When monoclinic (P21/c) Hf0.5Zr0.5O2 with Sc on 6.25% of the cation sites and compensating vacancies on 1.56% of the O sites (clamped to the polar phase's (111) plane at 0% biaxial strain, in its own lowest orientation, one quasi-random Hf15Zr15Sc2O63 cell) is calculated with r²SCAN+rVV10 (remark: the monoclinic phase is strongly distorted), the mean net Bader charge of Sc is 2.12 e, the mean net Bader charge of Hf is 2.73 e, the mean net Bader charge of Zr is 2.69 e and the mean net Bader charge of O is -1.36 e.

We ran r²SCAN+rVV10 on polar orthorhombic (Pca21) ZrO2 with Sc on 6.25% of the cation sites and compensating vacancies on 1.56% of the O sites (clamped to the polar phase's (001) plane at -2% biaxial strain, in its own lowest orientation, one quasi-random Zr30Sc2O63 cell) and found that its mean net Bader charge of Sc is 2.11 e, its mean net Bader charge of Zr is 2.69 e and its mean net Bader charge of O is -1.35 e.